First-principles data

We ran DFT (r2SCAN) on the trigonal intermetallic FeIr2(11-20) surface (P-3m1, no. 164) (5.3 Å film) and found that its electron work function is 4.63 eV.
When the orthorhombic intermetallic TiAl2(100) surface (Pmmn, no. 59) (4.6 Å film) is calculated with TM, the electron work function is 3.88 eV.